First-principles data

Ni12GaGe3 (space group P4/mmm) by DFT-r2SCAN -> ⟨V_Bader⟩(Ni) 10.7 Å3, ⟨V_Bader⟩(Ga) 10.9 Å3, ⟨V_Bader⟩(Ge) 12.3 Å3
BaCuTe2S4 (space group I-42m) by DFT-r2SCAN -> ⟨V_Bader⟩(Ba) 25.9 Å3, ⟨V_Bader⟩(Cu) 13.6 Å3, ⟨V_Bader⟩(Te) 27.5 Å3, ⟨V_Bader⟩(S) 25.5 Å3
YZn11 (space group I41/amd) by DFT-r2SCAN -> ⟨V_Bader⟩(Y) 16.9 Å3, ⟨V_Bader⟩(Zn) 15.1 Å3
Sc3PdGa3 (space group C2/m) by DFT-r2SCAN -> ⟨V_Bader⟩(Sc) 12.4 Å3, ⟨V_Bader⟩(Pd) 23.7 Å3, ⟨V_Bader⟩(Ga) 24.1 Å3